Calculated properties

The (100) surface of FeB-type HfSi (Pnma) (17.0 Å film) was studied in LDA, where its density of states N(E) averaged over approximately EF ± 0.2 eV equals 0.441 states/eV per atom.
Within LDA, a two-dimensional structure of TiOBr (Pmmn) (layer count 1) is found to have an E_f of -2.52 eV atom⁻¹.